Calculated properties

ruthenium aluminide (space group Pm-3m), vacancy-mediated migration of Cu, on the Al sublattice, in a pair with one Al vacancy by PBEsol on r²SCAN geometries (remark: not checked against measurements; a structure wasn't relaxed in its final electronic state; the vacancy wasn't relaxed in its final electronic state) → solute-vacancy binding energy (positive if they attract) 0.19 eV
copper dialuminide (space group I4/mcm), vacancy-mediated migration of Cr, on the Al sublattice, in a pair with one Al vacancy by PBEsol on r²SCAN geometries (remark: not checked against measurements) → solute-vacancy binding energy (positive if they attract) 0.33 eV
NiAl (space group Pm-3m), Rh migration by the vacancy mechanism, on Al's site, paired with a vacancy of Al by RPBE on r²SCAN geometries (remark: not checked against measurements; a lower, disordered structure isn't counted) → solute-vacancy binding energy (positive if they attract) 0.33 eV